With HSE06, we obtain for the Se self-interstitial in monoclinic dibismuth triselenide in No. 12 (remark: further charges may be stable) a (0/2−) thermodynamic transition level above the valence band edge of 0.70 eV and a (0/2−) thermodynamic transition level below the conduction band edge of 0.15 eV. With r2SCAN+SOC, we obtain for tetragonal Mn2Zr3Mg in No. 123 a local orbital moment on Mn for spin quantisation along the c axis of -0.004 Bohr magnetons and a Mn orbital magnetic moment (spin quantization axis along a) of -0.001 Bohr magnetons. Calculations on triclinic Cr2AlBaO8 in No. 1 with r2SCAN+U yield an atomic volume of 14 A^3/atom. With r2SCAN+rVV10 with HSE06 band edges, we obtain for a Te antisite on the As site in monoclinic As2TeSe2 in No. 12 (site 4i at 0.12 0 0.43) a (1+/1−) thermodynamic transition level above the valence band edge of 0.62 eV and a (1+/1−) thermodynamic transition level below the conduction band edge of 0.38 eV. With r2SCAN, we obtain for cubic Zn4P6N12Te in No. 217 (at 300 K) a lattice thermal conductivity at a crystallite size of 100 nm of 6.4 W/(m K). With r2SCAN+rVV10, we obtain for monoclinic PaOBr in No. 10 a density-of-states mass md* for holes of 13 mₑ, a valence-band effective DOS at room temperature of 1.1e+21 per cm³ and an E(VB) − E(VB−1) in the spin channel of the valence-band maximum of 0.00 eV. With r2SCAN+SOC, we obtain for monoclinic VLaOTe2 in No. 12 a magnetic anisotropy constant K of 0.81 MJ/m³, a MCA energy of 0.59 meV per magnetic atom, a magnetocrystalline anisotropy field μ₀H_A of 9.3 T, a magnetic hardness parameter κ of 4.62 and a theoretical limit of the magnetic energy product (BH)_max of 10 kJ/m³. With r2SCAN, we obtain for tetragonal AuAgTa in No. 129 a principal component of the electric field gradient at the tantalum site of -0.71 ×10²¹ V/m², a modulus of the tantalum nuclear quadrupole coupling e²Qq/h of 54.4 MHz and a highest nuclear quadrupole resonance frequency of tantalum of 11.7 MHz. Calculations on monoclinic trivanadium heptaoxide in No. 4 with HSE06 yield a calculated energy gap of 1.7 eV. With r2SCAN, we obtain for tetragonal IrRhSrSi2 in No. 119 a principal component of the electric field gradient at the rhodium site of -0.71 ×10²¹ V/m². Calculations on monoclinic TaZrBa2S6 in No. 14 with r2SCAN+SOC (remark: The undoped crystal's own electrons and holes change the coefficient by 10 μV/K or more up to 10²¹ per cm³ at 300 K, up to 10²¹ at 600 K and up to 10²¹ at 900 K, and the second set's often at heavier doping and lower temperature too. Those values, of which some even have their sign reversed, hang on the overlap, and on giving electrons and holes the same relaxation time. r2SCAN can close a real gap. HSE06 gives these bands no gap) yield a S_undoped(300 K) with DOS scattering of -3 uV/K, a S_undoped(600 K) with DOS scattering of -6 uV/K and a S_undoped(900 K) with DOS scattering of -9 uV/K. Calculations on electrons in 57R-SiC in R3m with HSE06+SOC yield a Seebeck coefficient α for a doping density of 1e+18/cm³ at 600 K of -531 uV/K, a Seebeck coefficient α for a doping density of 1e+19/cm³ at 600 K of -334 uV/K, a Seebeck coefficient α for a doping density of 1e+20/cm³ at 600 K of -160 uV/K and a Seebeck coefficient α for a doping density of 1e+21/cm³ at 600 K of -73 uV/K.